Computed values

| crystal | space group | case | theory | remark | result |
|---|---|---|---|---|---|
| HfPtSi | Pnma | - | DFT (PBEsol) | - | E_form -1.2 eV per atom |
| MoSi4Ti | F222 | - | PET-OMat-S (machine-learned potential) | - | volume per atom 14 Å3/atom |
| BPSi2 | I-42d | -1.2% uniaxial strain along [100] | PET-MAD-S 1.6+D3(BJ) (machine-learned potential) | - | volume per atom 15 Å3/atom |
| AlAsGa3N3 | Pm | - | MACE-MPA-0 (machine-learned potential) | without LO-TO splitting | highest optical phonon frequency at Γ 563 cm-1 |
| Al3As4BiGa2InSb | Cm | - | hybrid DFT (HSE06) | - | E_form -0.3 eV per atom |
| AuInTe2 | I-42d | - | MS2 | doubtful: it includes the strain energy of another functional's geometry | E_form -0.2 eV per atom |
| NbO3Tl | R3m | - | HSE12 | - | volume per atom 14 Å3/atom |
| As4BePb2Zn | I-42m | - | DFT-LDA | doubtful: it includes the strain energy of another functional's geometry | E_form 0.0 eV per atom |
| Mg2Y | Fd-3m | - | hybrid DFT (HSE06) | - | calculated energy band gap 0.0 eV |
| cristobalite-type AlO4P | I-4 | -3% biaxial strain in the (001) plane | PET-OMat-S (machine-learned potential) | - | energy difference ΔE with respect to the unstrained lattice 3.353 meV atom⁻¹; average in-plane stress (tensile positive) -1.050 GPa |
| Cd2HgZnS4 | P3m1 | - | MACE-MPA-0 (machine-learned potential) | - | E_form -0.5 eV per atom |
| BaCdAl | I4/mmm | on the lattice of BaMgAl | DFT (r2SCAN) | - | lowest ω_opt(Γ) (< 0 if imaginary) 61.15 cm-1 |
| N | Immm | - | DFT-LDA | doubtful: it relaxed to a cell whose proportions differ from the given one's by over 8% | volume per atom 17 Å3/atom |
| CHf3N3Nb | Pm-3m | - | DFT (r2SCAN) | - | lowest ω_opt(Γ) (< 0 if imaginary) 143.1 cm-1 |
| Pt2Sc3Zn | P4/mmm | - | optB88-vdW | - | volume per atom 18 Å3/atom |
| Ba2LaNbO6 | C2/m | - | AM05 | - | lowest ω_opt(Γ) (< 0 if imaginary) 62.48 cm-1 |